Computed values

α-quartz SiO2(10-10) with 7.6 vicinal silanols per nm², etch step (*O)Si(OH)3 + H2O(g) + H2O(g) → *OH + H2O(g) + Si(OH)4(g) (H2O breaking the last Si-O back bond, with a second H2O as the proton's relay; once the site has reacted with 2 H2O), 1.31 nm² cell by r2SCAN+rVV10 (remark: not checked against measurements) → ΔE_ads of the co-adsorbed reactant pair (negative if favorable) -1.42 eV, energy of reaction for the most favourable site examined, with reactants and products at infinite separation 0.79 eV